DFT results

Formula; Symmetry; Functional; Spacing between the uppermost valence band and the next one of like spin [eV]
PbVO3; P4mm; r2SCAN+U; 0.76